Calculated properties

Calculations on the reaction Ti(CH3CH(CH3)O)2* → Ti(CH3CH(CH2)O)(CH3CH(CH3)O)* + H* on Si/Ti-terminated C54-TiSi2(131) (axes a < b < c) with r2SCAN+rVV10//rev-vdW-DF2 (remark: this method puts whole depositions too far uphill) yield a reaction energy at infinite separation of the adsorbed species of 0.32 eV.
With optB88-vdW//rev-vdW-DF2, we obtain for the reaction Al(MeCp)Cl* → Al(MeCp)* + Cl* on Al-terminated D023-ZrAl3(110) (remark: this method puts whole depositions too far uphill) a reaction energy at infinite separation of the adsorbed species of -0.01 eV.
Calculations on perovskite SrTiO3 with 4 Ba for Sr in 8 formula units (one quasi-random cell, (110) film clamped to the lattice of SrRuO3, space group Ama2, pseudocubic axes a ≤ b, single domain at 0 K and fixed strain) with r2SCAN+rVV10 with PBEsol's Born charges and ε∞ (remark: this method missed its lab check; functionals disagree over twofold along one direction; functionals give different space groups; for one orientation of the dopants; the cell is polar, so this may be a frozen ferroelectric's response; omits the quantum motion that keeps real SrTiO3 non-polar) yield a lowest principal static k-value of 67.9, an intermediate principal static relative permittivity of 96.8 and a largest principal static dielectric constant of 540.
With optB88-vdW//rev-vdW-DF2, we obtain for CHCHCHCHCHC* → CHCCHCHCHC* + H* on Al/Ru-terminated RuAl(110) (remark: not checked against measurements) a reaction energy at infinite separation of the adsorbed species of -0.61 eV.
With rev-vdW-DF2//r2SCAN+rVV10, we obtain for the reaction O-Ti(OtBu)3* + H2O → O-Ti(OH)(OtBu)2* + tBuOH (co-reactant's ligand exchange; following O-H* + Ti(OtBu)4 → O-Ti(OtBu)3* + tBuOH; the grafted Ti is bonded to one O and one OH of the surface) on hydroxylated TiO₂ (anatase) (001), 4.7 terminal OH/nm^2 (A = 1.28 nm² per surface cell) (remark: not checked against measurements) an energy of adsorption before reaction, with negative values for bound states of -0.61 eV, a reaction energy ΔE, separated reactants → separated products of 0.43 eV, a ΔE_rxn from the separated reactants to the separated products, at the most favourable site found of 0.10 eV, an energy change from separated reactants to products still adsorbed on the surface of -0.15 eV and an energy required to desorb the gaseous product of 0.58 eV.
With r²SCAN, we obtain for O-deficient site (V_O) with added S close to the a-Al₂O₃/a-In₃GaZn₂O₈ interface (at a depth of 0.4 Å in amorphous In₃GaZn₂O₈ from interface 1) (remark: one site in one model; one charge is only metastable; the glass itself may hold the carrier; the passivant doesn't stay bonded at the defect; includes a wider rearrangement of the stack; an unsure charge correction; its depth differs with its charge; the same calculation in HSE06 missed its lab check) a defect level (+6/+4) above EV of a-In₃GaZn₂O₈ of 1.28 eV and a defect level (+5/+4) above EV of a-In₃GaZn₂O₈ of 1.39 eV.
With r2SCAN on PBEsol geometries, we obtain for nitrogen atoms inserted at random interstitial positions in CoSi in P2₁3 (concentration of 12.0 per 100 lattice sites, magnetic moments initialized parallel) (remark: not fully relaxed; this functional tends to overestimate metals' moments) an electronic density of states at the Fermi energy, N(EF) of 0.30 states/(eV atom).
With RPBE on r2SCAN geometries, we obtain for substitutional Hf on the Mo site in Mo₂C in Pbcn (rich limits from the elemental reference phases or the onset of spontaneous vacancy formation, neglecting secondary compound phases) (remark: not checked against measurements) a Hf impurity formation energy in the Mo-rich limit, referenced to bulk Hf of -0.91 eV and a Hf impurity formation energy in the C-rich limit, referenced to bulk Hf of -1.18 eV.
With ωB97X-D3(BJ), we obtain for the gas-phase protolysis HfI4 + CH3C(O)OH → Hf(CH3C(O)O)I3 + HI a S(products) − S(reactants) at 298 K and 1 bar of -4.4 J/(mol K) and a ΔZPE of reaction of -14.9 kJ mol⁻¹.
With HSE06, we obtain for interstitial Pd in CaF2 in Fm-3m (remark: a lower state may be missing; this method missed its lab check on levels) an emission bandwidth at 300 K for hole capture by a center of charge 0 of 0.81 eV.
Calculations on gaseous Ge(O)H2 (name: dihydridooxogermanium) with binary-encounter-Bethe (BEB) theory on G0W0 levels//ωB97X-D3(BJ) (remark: not checked against measurements) yield a Maxwellian-averaged ionization rate coefficient at an electron temperature of 2 eV of 1.4e-16 m³/s, a Maxwellian-averaged ionization rate coefficient at an electron temperature of 3 eV of 1.2e-15 m³/s, a Maxwellian-averaged ionization rate coefficient at an electron temperature of 5 eV of 8.3e-15 m³/s and a Maxwellian-averaged ionization rate coefficient at an electron temperature of 10 eV of 4.3e-14 m³/s.
Calculations on Mn replacing Cu at the coincidence interface between the Al-terminated (001) face of θ-phase CuAl₂ and a graphene bilayer (solute coverage of one atom per 1.08 nm², surface unit cells matched 3:20, relative rotation 15°, 3.5% and -0.4% strain on graphene) with rev-vdW-DF2 (remark: not checked against measurements; an idealized interface, with no sites tried inside the graphene) yield a ΔE_seg for the lowest-energy segregation site, bulk CuAl₂ substitutional reference (negative = attractive) of 0.18 eV.
Calculations on SiH₂I₂ on an otherwise clean Al(111) surface (undissociated, 0.91 molecules/nm²) with rev-vdW-DF2 yield a shortest I-Al bond length between adsorbate and surface of 2.76 Å.
With HSE06-D3(BJ)//r2SCAN+rVV10, we obtain for the reaction O-AlH2(NEtMe2)* + NH3 → O-AlH(NH2)(NEtMe2)* + H2 (co-reactant's ligand exchange; following O-H* + AlH3(NEtMe2) → O-AlH2(NEtMe2)* + H2; the grafted Al is bonded to one O of the surface) on α-cristobalite SiO2(101) with 4.9 single silanols per nm² (1.63 nm² cell) (remark: not checked against measurements) an energy change on reactant adsorption (adsorbed minus separated) of -0.69 eV, an overall reaction energy ΔE (isolated reactants → isolated products) of -0.77 eV, an energy of the separated products relative to the separated reactants for the best site identified of -0.86 eV, a relative energy of the adsorbed product state before desorption (separated reactants = 0) of -0.86 eV and a ΔE_des (gaseous product) of 0.09 eV.
Calculations on the mean spectrum of 8 random O atoms in InGaZnO₄ (amorphous, quench rate = 3 K/ps) (defect-free, melt-quenched sample 5, broadened by 1 eV, energy scale aligned to the experimental peak of ZnO) with LAK with a full core hole on r2SCAN geometries (remark: such values missed their lab check; a learned potential made the glass) yield an O K-edge absorption onset at a cross section of 0.25 Mb of 531.87 eV, a centre of gravity of the oxygen K-edge X-ray absorption spectrum over 528–548 eV of 538.54 eV and an energy position E_max of the only O K-edge XAS maximum of 534.6 eV.
With HSE06 ΔSCF, we obtain for an O atom (bonded to 2 Si at 1.64 Å with an angle of 136°; 4.6 Å from the defect's centre; 4.1 Å into the amorphous SiO2 from the other interface) at an O vacancy (charge 0; 6.2 Å into the amorphous SiO2 from the interface) in a stack of m-phase HfO₂(001) on an amorphous SiO₂ layer (remark: atoms' shifts narrowly missed their lab check; one small model of the interface) an O 1s core-level shift relative to the same atom in the defect-free structure of -0.07 eV.
Calculations on an H atom (neighbours Ga at 1.54 Å (which has 3 O), In at 2.33 Å (5 O); nearest O at 2.43 and 2.69 Å) at an O vacancy holding two H (charge 0; as two H on metals; the missing O was bonded to 1 In and 2 Ga; nearest metals Ga at 2.0 Å, In at 2.0 Å, Ga at 2.4 Å, Ga at 3.0 Å and Ga at 3.2 Å) in amorphous In-Ga-O with In:Ga = 1:5 with r²SCAN (remark: such values missed their lab check, which had only other elements; a learned potential made the glass) yield a ²H C_Q of 0.087 MHz and a quadrupolar asymmetry parameter ηQ of 0.17.
With r2SCAN+rVV10, we obtain for a gain peak (mostly the O-H stretch of hydrogen-bonded OH bonded to two Al; the lower in wavenumber of 2 such) in the infrared difference spectrum (after less before, reacting groups only, field normal to the surface, 20 cm-1 line width) of the step O-H* + SiPh(OMe)3 → O-SiPh(OMe)2* + MeOH on hydroxylated alpha-Al₂O₃ (0001) carrying 15.3 × 10¹⁴ bridging OH/cm² (in-plane cell area of 1.4 nm²) (remark: such values missed their lab check in r2SCAN+rVV10; the product may have lower forms) an ω_harm of 3610 cm-1.
With r2SCAN with half a core hole, we obtain for the mean spectrum of 8 random O atoms in amorphous 1:3:6 indium-gallium-zinc oxide (defect-free, melt-quenched sample 7, broadened by 1 eV, energy scale aligned to the experimental peak of ZnO) (remark: such values missed their lab check; a learned potential made the glass) an O K-edge absorption onset at a cross section of 0.25 Mb of 531.77 eV, a centre of gravity of the oxygen K-edge X-ray absorption spectrum over 528–548 eV of 538.93 eV and an energy position E_max of the only O K-edge XAS maximum of 537.3 eV.
Calculations on the intermediate state in Si-O bond cleavage by HF(aq) in SiGe modeled as the cluster Si(GeH₃)₃-OH (3 further explicit waters, etchant at 1 mol/L, associative path; at this point: adduct) with B3LYP-D4/C-PCM yield a silicon–oxygen separation along the bond to the leaving group of 1.718 Å, a new Si–F bond length of 1.839 Å and an angle subtended at the central atom by the added group and the leaving group of 87 deg.
With r2SCAN+rVV10, we obtain for the 6-cation-layer unsupported (101) slab of anatase TiO₂ (space group I41/amd) (2×1 cell, bare, 1 Mg_Ti + 1 V_O per 39 Å² cell, dopants in the second cation layer) (remark: not checked against measurements) a solution energy (taking up rock-salt MgO and giving off rutile TiO2) of 1.505 eV per Mg and a change in vacuum-level offset upon doping (face nearer the dopants minus far face) of -0.37 eV.
Calculations on the reaction GeH4(g) + H* → GeH3* + H2(g) (exchange with a surface group; the molecule's H atom bonds to the surface group's H atom, and the rest of the molecule stays on the surface) at a surface N adatom on InN (0001) growth surface, 2×2, with N adatoms and H surface coverage (A = 1.30 nm² per surface cell) with r2SCAN+rVV10 (remark: not checked against measurements) yield an energy barrier measured from the adsorbed state of 1.58 eV, an ETS − E(separated reactants) of 1.24 eV, a barrier for the back reaction out of an intermediate of 2.24 eV and an overall kinetic barrier for reaction and desorption (largest cumulative climb between any state and a later one) of 1.58 eV.
Calculations on an O atom (bonded to 4 In; 3.40 Å from the defect) at an O vacancy holding one H (charge +1; as H on metal; the missing O was bonded to 4 In; nearest metals In at 2.1 Å, In at 2.2 Å, In at 2.2 Å, In at 2.4 Å and In at 3.8 Å) in amorphous In-Zn oxide (In:Zn = 5:1) with r²SCAN (remark: not checked against measurements; a learned potential made the glass; includes a lasting rearrangement of the glass; without the cell's charged background, about 0.2 eV higher per unit of positive charge; with the core hole its sign may differ) yield an O 1s binding energy shift in the initial-state approximation, relative to the O mean in the pristine film of 0.11 eV and a ΔEB(O 1s, initial state) with respect to the same site in the defect-free cell of -0.17 eV.
With ωB97X-D3(BJ), we obtain for the metathesis reaction B(CH₂CH₃)₂(CH₃) + Zn(C₂H₅)₂ → B(CH₂CH₃)₃ + Zn(C₂H₅)(CH₃) in the gas phase a d(B-C) for the reacting bond of reactant 1 of 1.58 Å, a MBO of the reacting B–C bond in reactant 1 of 1.21, a Hirshfeld charge of B in the first reactant of 0.19 e, a Zn–C bond length (reacting bond, second reactant) of 1.96 Å, a BO_Mayer(Zn–C) of the reacting bond in reactant 2 of 0.97 and a zinc partial charge in reactant 2 (Hirshfeld scheme) of 0.48 e.
Calculations on a Ga atom (bonded to 4 O; 3.37 Å from the defect) at an O vacancy holding one H (charge +1; as H on metal; the missing O was bonded to 3 In and 1 Zn; nearest metals In at 2.0 Å, Zn at 2.0 Å, In at 2.3 Å, In at 2.4 Å and Ga at 3.2 Å) in amorphous 2:1:1 indium-gallium-zinc oxide with HSE06 on r2SCAN geometries (remark: such values missed their lab check; a learned potential made the glass) yield a gallium-71 quadrupolar coupling C_Q of 18.5 MHz.
With DD-r2SCAN, we obtain for F on As's site in zinc-blende GaAs in F-43m (net spin 1 μB at charge +1 and 0 μB at charge 0) (remark: one charge is never the lowest (negative U); it has rearranged away from the named sites; one vibration describes it poorly; such barriers missed their lab check, and real ones can be far lower) a height of the crossing point above the initial-state minimum in the configuration coordinate diagram, electron capture at q = +1 of 0.06 eV and a classical h⁺ capture barrier (CCD curve crossing, q_initial = 0) of 0.11 eV.
With rev-vdW-DF2, we obtain for a parallel bilayer of WSi2N4 on MoSi2N4 sliding from AbBcBbA BcCaCcB to AbBcBbA CaAbAaC stacking (stacking sequence read from the bottom up, capital letters denote anions, lattice-matched by strain) (remark: not checked against measurements) a peak interlayer shear stress (out of AbBcBbA CaAbAaC stacking) of 470 MPa.
With PBEsol + Landauer transport, we obtain for Ni solute at the bcc Mo Σ13 (510)[001] STGB (interstitially segregated, 1.32 solute atoms per square nanometre) (remark: the same calculation in r2SCAN missed its lab check on pure metals' clean boundaries; may not be converged) a solute-induced increase in specific grain boundary resistance of 0.029 fΩ m², a specific resistance of 0.590 fΩ m², an electron reflection coefficient R (mean) of 42.8 % and a Landauer G/A of 0.7266 ×10¹⁵ S/m².
With HSE06, we obtain for Ru on Al's site in wurtzite AlN in P63mc (charge +2, spin 1/2, about Cs symmetry, nucleus: N with 1 Ru at 1.89 Å and 3 Al at 1.95 to 1.97 Å, 1.89 Å from the atom with the most spin, mean of 2 alike) a ¹⁴N A-tensor eigenvalue of smallest magnitude of -2.82 MHz, a ¹⁴N A-tensor eigenvalue of intermediate magnitude of -4.56 MHz, a principal ¹⁴N hyperfine coupling constant of largest magnitude of 6.46 MHz and a core-polarization contribution to the ¹⁴N isotropic hyperfine coupling constant of -1.82 MHz.
Calculations on Ti-for-Si substitution at the fluorite CoSi₂ Σ3 (112)[11̄0] STGB (substitutional at the most open Si site, one solute per 1.04 nm²) with r²SCAN (remark: not checked against measurements) yield a segregation energy E_seg (zero: solute substituting in bulk CoSi₂, negative: bound) of -0.14 eV.
Calculations on the gas-phase protolysis Ta(CH3)3Cl2 + CH3C(O)OH → Ta(CH3C(O)O)(CH3)2Cl2 + CH4 with ωB97M-V//ωB97X-D3(BJ) yield a ratio of the Eckart tunneling-corrected to the uncorrected rate constant for the highest TS at 100 °C of 0.86, a ratio of the Eckart tunneling-corrected to the uncorrected rate constant for the highest TS at 200 °C of 0.86, a ratio of the Eckart tunneling-corrected to the uncorrected rate constant for the highest TS at 300 °C of 0.87 and a ratio of the Eckart tunneling-corrected to the uncorrected rate constant for the highest TS at 400 °C of 0.88.
With rev-vdW-DF2, we obtain for an ordered monolayer of the thiol C10H5F17S (R-SH → RS* + ½ H2, R = 1H,1H,2H,2H-perfluorodecyl) on bare Cu(110) (remark: this kind of calculation missed its lab check; without the metal adatoms that real thiolates bind) an optimal packing density among 2.79, 3.19 and 3.72 (lowest energy per molecule) of 2.79 molecules/nm².